DFT results

[r2SCAN] ScO2 [P-1], +1% uniaxial strain along [001]: theoretical energy band gap = 0.00 eV